| Compound | Case | Theory | Remark | Decrease in IR intensity per cell (single-line equivalent, matched by peak height) [km/mol] |
|---|---|---|---|---|
| clean Ir(111) | loss peak (mostly the umbrella of CH3 bonded to N) in the infrared difference spectrum (after less before, reacting groups only, field normal to the surface, 20 cm-1 line width) of the step NMe2* + H* → HNMe2 (earlier: HNMe2 dissociates at a bond to H), 1.0 nm² supercell | r²SCAN+rVV10 | not checked against measurements; the product may have lower forms | 1.7 |
| α-cristobalite SiO2(101) with 4.9 single silanols per nm² | loss peak (mostly the O-H stretch of hydrogen-bonded OH bonded to Si) in the infrared difference spectrum (after less before, reacting groups only, field normal to the surface, 20 cm-1 line width) of the step O-MoCl4* + SiH4 → O-MoHCl3* + SiH3Cl (earlier: MoCl5 binds at O-H and loses Cl as HCl), 1.6 nm² cell | r²SCAN+rVV10 | not checked against measurements; noisy force constants; the product may have lower forms | 70 |
| amorphous InGaZnO4 with a surface OH density of 6.9 nm⁻² | loss peak (mostly the O-H stretch of hydrogen-bonded OH bonded to Hf and In) in the infrared difference spectrum (after less before, reacting groups only, field normal to the surface, 20 cm-1 line width) of the step O-HfCl3* + H2O → O-HfCl2(OH)* + HCl (earlier: HfCl4 binds at O-H and loses Cl as HCl), 1.2 nm² supercell | r²SCAN+rVV10 | not checked against measurements; one small patch, and a learned potential made the glass; other bonds also changed, which the equation doesn't show; the product may have lower forms | 410 |
| clean Mo(110) | loss peak (mostly the umbrella of CH3 bonded to O) in the infrared difference spectrum (after less before, reacting groups only, field normal to the surface, 20 cm-1 line width) of the step OMe* → H2C=O* + H* (earlier: OMe is adsorbed alone), 1.1 nm² supercell | r²SCAN+rVV10 | not checked against measurements; the product may have lower forms | 3.9 |
| Ge(100)-(2×1) surface made up of H–Ge–Ge–OH dimers with all OH groups on one side of the row | loss peak (mostly the O-H stretch of OH bonded to Ge) in the infrared difference spectrum (after less before, reacting groups only, field normal to the surface, 20 cm-1 line width) of the step O-H* + HfCl4 → O-HfCl3* + HCl, 1.3 nm² supercell | r²SCAN+rVV10 | not checked against measurements; the product may have lower forms | 51 |
| hydroxylated monoclinic ZrO2(-111) slab carrying 4.5 bridging OH groups per square nanometer | loss peak (mostly the O-H stretch of OH bonded to Hf and two Zr) in the infrared difference spectrum (after less before, reacting groups only, field normal to the surface, 20 cm-1 line width) of the step O-HfCl3* + H2O → O-HfCl2(OH)* + HCl (earlier: HfCl4 binds at O-H and loses Cl as HCl), 1.3 nm² supercell | r²SCAN+rVV10 | not checked against measurements; the product may have lower forms | 6.1 |
| hydroxylated α-Al2O3(0001) with a bridging OH density of 15.3 nm⁻² | loss peak (mostly the O-H stretch of OH bonded to two Al) in the infrared difference spectrum (after less before, reacting groups only, field normal to the surface, 20 cm-1 line width) of the step Ru(chd)(CO)3 → Ru(chd)(CO)2* + CO (chd = 1,3-cyclohexadiene), 1.4 nm² supercell | r²SCAN+rVV10 | not checked against measurements; the product may have lower forms | 7.2 |